crystal  symmetry  theory  E_form [eV atom⁻¹]
Fe₆Zn  Fmmm  DFT (r2SCAN)  0.00